DFT results

Q: What does r2SCAN give for the Gd(Te) defect in α-TeO2?
A: The nearest-neighbour distance dNN of Gd (neighbour: O), charge +2 is 2.26 Å, the off-center displacement of Gd (charge state +2) is 0.92 Å, the nearest-neighbour distance dNN of Gd (neighbour: O), charge +1 is 2.24 Å, the off-center displacement of Gd (charge state +1) is 0.61 Å, the nearest-neighbour distance dNN of Gd (neighbour: O), charge -1 is 2.22 Å and the off-center displacement of Gd (charge state -1) is 0.42 Å.